Calculated properties

* gaseous GeFCl3, name: trichlorofluorogermane: ωB97M-V//ωB97X-D3(BJ) first vertical ionization energy 12.32 eV
* gaseous Si(CH2tBu)(OMe)3, name: trimethoxy(neopentyl)silane: ωB97M-V//ωB97X-D3(BJ) (remark: not checked against measurements) first vertical ionization energy 9.81 eV, IP_ad 8.86 eV